Formula & Symmetry & System & Theory & Density of states within about 0.4 eV of the Fermi level [states/eV per atom] \\
\hline
Si2CGe & P63mc & - & r²SCAN & 0.168 \\
SrPtSi & P213 & K substituting for Sr, 1 in 8 & GGA-PBEsol & 0.277 \\